Simulation summary

With r2SCAN-D4//ωB97X-D3(BJ), we obtain for dissociative electron ionisation of an isolated LuI₃ molecule giving neutral LuI₂, I⁺ and 2 outgoing electrons (remark: not checked against measurements; includes a large, rough spin-orbit shift) a thermodynamic threshold (T = 0 K) of 14.22 eV.
With PBE0-D3(BJ)//ωB97X-D3(BJ), we obtain for the gas-phase ion-pair formation e⁻ + pyrazine → C4H3N2⁺ (SMILES [c]1cnccn1) + H⁻ + e⁻ (remark: not checked against measurements) a thermodynamic threshold (T = 0 K) of 11.92 eV.
With B2GP-PLYP-D3(BJ)//ωB97X-D3(BJ), we obtain for the gas-phase dissociative electron attachment e⁻ + ZrMe4 → ZrMe3 + CH3⁻ (remark: not checked against measurements) a thermodynamic threshold (T = 0 K) of 3.23 eV.
With B2GP-PLYP-D3(BJ)//ωB97X-D3(BJ), we obtain for the gas-phase dissociative ionization e⁻ + IrOI2 → IrOI⁺ + I + 2 e⁻ (remark: not checked against measurements; includes a large, rough spin-orbit shift; a ground state's spin is unsure) a thermodynamic threshold (T = 0 K) of 11.81 eV.
With B2GP-PLYP-D3(BJ)//ωB97X-D3(BJ), we obtain for the gas-phase dissociative ionization e⁻ + AlH(OMe)2 → AlH(OMe) + OCH3⁺ (rearranged) + 2 e⁻ (remark: not checked against measurements) a thermodynamic threshold (T = 0 K) of 12.11 eV.
With r2SCAN-D4//ωB97X-D3(BJ), we obtain for dissociative ionization of gas-phase WOF₄ by electron impact to give WF₄⁺ + O + 2e⁻ (remark: not checked against measurements) a thermodynamic threshold (T = 0 K) of 16.22 eV.
With PBE0-D3(BJ)//ωB97X-D3(BJ), we obtain for the gas-phase dissociative electron attachment e⁻ + HfF4(NMe3) → HfF4⁻ + NMe3 (remark: not checked against measurements) a thermodynamic threshold (T = 0 K) of 0.73 eV.
Calculations on the dipolar dissociation (DD) channel e⁻ + MoSCl → S⁻ + [MoCl]⁺ + e⁻ (gas phase) with PBE0-D3(BJ)//ωB97X-D3(BJ) (remark: not checked against measurements) yield a thermodynamic threshold (T = 0 K) of 10.38 eV.